Calculated properties

| compound | space group | system | functional | result | measured |
|---|---|---|---|---|---|
| MgZnSiO4 | I212121 | - | HSE06@PBE | theoretical VBM–CBM gap 5.31 eV | - |
| Al$_3$NPAs | P3m1 | -2.4% biaxial strain parallel to (0001) | LDA | volume 16.6 Å³/atom | - |
| Mg$_6$As$_2$BiSb | Ama2 | - | PBE | ΔE vs. Fmm2 order 4.987 meV atom⁻¹ | - |
| Sn$_3$ZrO$_8$ | Fmm2 | at p = 3 GPa | HSE06@PBE | theoretical VBM–CBM gap 4.69 eV | - |
| Al$_2$AgCo | P4/mmm | +2% [001] uniaxial strain, lateral dimensions fixed | r²SCAN | total magnetic moment per atom 0.16 μB/atom | - |
| SiO2 | C2/c | -1.5% uniaxial strain along [001] | PBE | reciprocal of the direction-averaged inverse hole effective mass 2.485 m_e | - |
| anatase TiO$_2$ | I4$_1$/amd | +1.5% biaxial strain parallel to (100) | HSE06 | theoretical lowest direct band-gap energy E$_{dir}$ 3.962 eV | unstrained TiO2 (anatase, I41/amd): smallest direct gap 3.5 eV |
| VHf$_2$N$_3$ | P2/m | - | PBEsol | density of states within about 0.4 eV of the Fermi energy 0.432 states/eV per atom; spin polarization around the Fermi energy 18.31 %; highest spin magnetic moment among all atomic sites 1.216 Bohr magnetons | - |